Computed values

With hybrid DFT (HSE06), we obtain for MgBeTe2 in I-42d a net magnetic moment of 0.00 μB/atom.